PtMoO5 in P2_1 by r2SCAN+rVV10 => V/N 11 A^3/atom
SrZnSb3 in C2/m by r²SCAN => density 5.90 g/cm³, decomposition energy (negative if stable) 82 meV/atom, cohesive energy per atom 2.65 eV atom⁻¹, electronic DOS g(E_F) 0.20 per eV per atom